{"compound": "diamond cubic Si", "space_group": "Fd-3m", "system": "complex of a substitutional arsenic impurity and a silicon interstitial, net spin moment: 1 μB for charge 0, 0 μB for charge -1", "method": "DD-r2SCAN", "remark": "it has rearranged away from the named sites; such values missed their lab check", "E_rel (q = 0, from the q = -1 geometry) [eV]": 0.12, "E_rel (q = -1, from the q = 0 geometry) [eV]": 0.12}
{"compound": "Hf-N cleavage by F⁻(aq) in HfF3-NHHf(OH)3 (oxidized Hf nitride surface, cluster model)", "system": "3 added explicit waters, c(etchant) = 1 mol/L, via initial addition of the new group to the metal", "method": "ωB97M-V/C-PCM//B3LYP-D4", "remark": "this method missed its lab check; includes the metal's uptake of water; the metal may hold too few waters; forms with a further bridge, which can be much lower, were left out", "Gibbs energy change ΔG for forming the prereaction complex from the separated reactants at 25 °C [kJ mol⁻¹]": -217.3, "Gibbs energy of activation Δ‡G for TS1 measured from the isolated reactants (formation of the Hf-F bond, 25 °C) [kJ mol⁻¹]": -202.6, "ΔG(separated reactants → intermediate) at 25 °C, with the bond still intact and a new ligand other than water on the metal [kJ mol⁻¹]": -309.5, "G_rel(TS2) at 25 °C (Hf–N bond rupture, isolated reactants = 0) [kJ mol⁻¹]": -194.5, "relative Gibbs energy of the post-reaction complex (25 °C, separated reactants as zero) [kJ mol⁻¹]": -314.1}
{"compound": "amorphous In-Ga-Zn oxide (In:Ga:Zn = 2:1:3)", "system": "O atom (bonded to 1 Ga and 3 Zn; 2.79 Å from the defect) at interstitial H (charge -1; as H on metal; nearest metals Ga at 1.6 Å, In at 2.1 Å, In at 2.9 Å, Zn at 3.4 Å and Ga at 3.7 Å)", "method": "LAK on r2SCAN geometries", "remark": "such values missed their lab check; a learned potential made the glass; usually not the lowest form at this charge; includes a lasting rearrangement of the glass", "¹⁷O quadrupolar coupling constant C_Q [MHz]": -2.41}
{"compound": "amorphous InGaZnO_x (In/Ga/Zn molar ratio 3/1/2)", "system": "O atom (bonded to 3 In and 1 Ga; 3.52 Å from the defect) at interstitial H (charge -1; as H on metal; nearest metals Zn at 1.7 Å, In at 1.9 Å, In at 2.2 Å, In at 2.8 Å and In at 3.2 Å)", "method": "HSE06 on r2SCAN geometries", "remark": "such values missed their lab check; a learned potential made the glass; usually not the lowest form at this charge", "¹⁷O quadrupolar coupling constant C_Q [MHz]": 4.62}